Computed values

tetragonal MoSi2(001) on cubic BaS(100), lattice match 2 was studied in r2SCAN+rVV10, where its shortest distance across equals 2.41 Å and its interface dipole equals 2.40 eV.

cubic Ir(100) on tetragonal CaWO4(001) was studied in r2SCAN+rVV10 (remark: this method failed a lab check: work of separation), where its work of separation equals 1.06 J/m².

Li4Zn3Si2O8(O2) [C2221] was studied in DFT (r2SCAN), where its volume equals 10 Å³/atom.

P42/mnm IrO2(100) on Pnma CaSc2O4(100), fit 3 was studied in r2SCAN+rVV10 with HSE06 band edges (remark: this method failed a lab check: a barrier's change between two metals on one substrate), where its electron barrier equals 3.72 eV and its hole barrier equals 1.48 eV.

the InxGa1−xN (x = 0.1875)–GaN heterointerface, strained to Al0.1875Ga0.8125N (0001) was studied in HSE06 with spin–orbit coupling, where its electron barrier from the first layer into the second equals 0.558 eV, its computed first layer's gap equals 2.39 eV and its computed second layer's gap equals 3.25 eV.

Within r2SCAN+rVV10, cubic SrMg(100) on cubic LiF(100) is found to have a shortest distance across of 2.21 Å and an interface dipole of 1.70 eV.

a 4H-SiC channel with an a-Al0.7Si0.3O0.37N0.86 dielectric was studied in r2SCAN with hybrid band edges (remark: a learned potential made the glass), where its hole barrier equals 0.757 eV.

Within r2SCAN+rVV10, rhombohedral Bi2Te3(0001) on tetragonal CuBS2(101) is found to have a work of separation of 0.452 J/m², a shortest distance across of 2.56 Å and an interface dipole of -0.196 eV.

Cr(110) deposited on Y2SiO5(−111) was studied in r2SCAN+rVV10 with HSE06 band edges, where its electron barrier equals 2.47 eV.

Within r2SCAN+rVV10, R-3m YOF(01-12) on I41/amd TiO2(101), fit 2 is found to have a work of separation of 0.905 J/m², a shortest distance across of 1.97 Å and an interface dipole of -1.21 eV.

Fm-3m Li2Te(110) on P-4m2 HgCdTe2(100) [zincblende (110)] was studied in r2SCAN+rVV10 with HSE06 band edges, where its valence offset (film less substrate) equals -0.657 eV and its conduction offset (film less substrate) equals 1.83 eV.

Within DFT (r2SCAN), chalcopyrite CuBS2 is found to have a magnetic moment of 0.0 μB/atom.

Zr3Ti3BeGe2 [P-62m] was studied in DFT (PBEsol), where its magnetic moment equals 0.0 μB/atom.

I4/mcm Nb5Si3(100) on Fm-3m MgS(100) was studied in r2SCAN+rVV10 with HSE06 band edges (remark: this method failed a lab check: a barrier's change between two metals on one substrate), where its electron barrier equals 1.78 eV and its hole barrier equals 2.06 eV.

Within r2SCAN+rVV10, tetragonal InGaSb2(100) [zincblende (110)] on cubic SiC2N4(100) is found to have a shortest distance across of 1.88 Å.

CaIn2 [P63/mmc] (partner: Al(111), face: (0 0 1)) was studied in r2SCAN+rVV10, where its work of adhesion to Al(111) by r2SCAN+rVV10 equals 1.19 J/m² and its wetting ratio with Al(111) by r2SCAN+rVV10 equals 0.54.

the Si–Si0.0625Ge0.84375Sn0.09375 heterointerface, strained to Si0.59Ge0.41 (001) was studied in HSE06 with spin–orbit coupling, where its electron barrier from the first layer into the second equals 0.551 eV, its hole barrier from the first layer into the second equals -1.02 eV, its computed first layer's gap equals 0.854 eV and its computed second layer's gap equals 0.388 eV.

the cubic SrF2(110)/HfO2(110) [Pca21] interface, lattice match 2 was studied in r2SCAN+rVV10 with HSE06 band edges, where its valence offset (film less substrate) equals -2.86 eV and its conduction offset (film less substrate) equals 0.172 eV.

Within r2SCAN+rVV10, orthorhombic DyCl3(001) on orthorhombic Sr3Sn2O7(100) is found to have a work of separation of 0.255 J/m², a shortest distance across of 3.19 Å and an interface dipole of 0.0773 eV.

Within r2SCAN+rVV10 with HSE06 band edges, Fm-3m LiI(110) on I-42d CuAlSe2(101) is found to have a valence offset (film less substrate) of -1.45 eV and a conduction offset (film less substrate) of 1.20 eV.

Within r2SCAN+rVV10 with HSE06 band edges, the cubic ZnSe(100)/tetragonal ZrO2(001) interface is found to have a valence offset (film less substrate) of 3.76 eV and a conduction offset (film less substrate) of 0.413 eV.

cubic NaF(100) on cubic Li2Te(110), lattice match 3 was studied in r2SCAN+rVV10, where its work of separation equals 0.278 J/m², its shortest distance across equals 1.91 Å and its interface dipole equals -1.79 eV.

Within r2SCAN+rVV10, tetragonal TaO2(100) on cubic CaO(100) (remark: this method failed a lab check: work of separation) is found to have a work of separation of 0.350 J/m².

In0.375Ga0.625As/In0.6875Al0.3125P on In0.375Ga0.625As(001) was studied in HSE06 with spin–orbit coupling, where its electron barrier from the first layer into the second equals 0.689 eV, its hole barrier from the first layer into the second equals 0.556 eV, its computed first layer's gap equals 0.743 eV and its computed second layer's gap equals 1.99 eV.